Simulation summary

- Ga2Al2As3Sb (11-20) surface (R3m, rhombohedral), 10.4-Å-thick slab: GGA-PBE CBM depth below vacuum 4.22 eV